DFT results

Formula & Space group & Theory & Lowest photon energy with direct absorption coefficient α$_{dir}$ ≥ 1 μm⁻¹ [eV] & Calculated excess of the optical onset over the energy gap [eV] & Lowest photon energy with direct absorption coefficient α$_{dir}$ ≥ 10 μm⁻¹ [eV] & α at 589 nm (direct transitions only) [per μm] & Maximum theoretical PV efficiency for a 0.5-micrometer-thick absorber (direct absorption only) [%] \\
\hline
Sr$_{2}$NiF$_{8}$ & C2/m, monoclinic & r2SCAN+U shifted to the HSE06 gap & 3.41 & 0.27 & 4.59 & 0.00 & 1.6 \\